First-principles data

| Crystal | Space group | Method | Result |
|---|---|---|---|
| Y3MgAl8 | R3m | r2SCAN | formation enthalpy -0.43 eV atom⁻¹ |
| MgZrPt6 | P4/mmm | r2SCAN | reflectivity for light of wavelength 450 nm 67 %; reflectivity for light of wavelength 550 nm 56 %; reflectivity for light of wavelength 633 nm 56 %; reflectivity for light of wavelength 650 nm 56 % |